First-principles data

monoclinic ZnGa6Sn2 [C2/m, #12] was studied in r2SCAN, where its computed band-gap energy (incl. SOC) equals 0.00 eV.

Sc2ZrSnN [P4/mmm] was studied in r2SCAN, where its computed band-gap energy (incl. SOC) equals 0.00 eV.

BaPt2O4 [I41/a] was studied in HSE06, where its computed band-gap energy (incl. SOC) equals 0.00 eV.

orthorhombic Hf2ZrPdCu2Al3 [Amm2, #38] was studied in r2SCAN, where its computed band-gap energy (incl. SOC) equals 0.00 eV.

tetragonal PtAlTeO6 [P4_2nm, #102] was studied in HSE06, where its computed band-gap energy (incl. SOC) equals 0.00 eV.

Within r2SCAN, tetragonal RhPt2Zn4 [I4/mmm, #139] is found to have a computed band-gap energy (incl. SOC) of 0.00 eV.

Within HSE06, orthorhombic Ta3S2 [Aem2, #39] is found to have a computed band-gap energy (incl. SOC) of 0.00 eV.

tetragonal La2Pd2Sb [P4/mbm, #127] was studied in r2SCAN, where its computed band-gap energy (incl. SOC) equals 0.00 eV.